Computed values

r²SCAN+D3(BJ)-ATM gives Sb substituting for As in chalcopyrite CdGeAs2 [I-42d] (1 in 16) an energy of substitution of 0.46 eV.

DFT-r2SCAN predicts that the neutral C interstitial in Ga₃Fe₃Mn₂ [Pmmm] (32-atom supercell) has a near-Fermi-level density of states (DOS, window half-width ≈ 0.4 eV) of 0.551 states/eV per atom, a spin polarization P close to the Fermi level of -24.97 % and a max. atomic spin moment ms of 3.247 μB.

DFT-HSE06 predicts that a (101) slab of Pd₂Pt₄Mg₂B (roughly 9 Å in thickness, a {111} face of the cubic parent, outermost magnesium substituted with silver) (remark: doubtful) has a near-Fermi-level density of states (DOS, window half-width ≈ 0.2 eV) of 0.324 states/eV per atom.

DFT-HSE06 gives a neutral vacant O site in a sheet of AlOCl (24-atom supercell) a theoretical largest gap near EF of 4.890 eV and a theoretical E_LUMO − E_HOMO of 4.890 eV.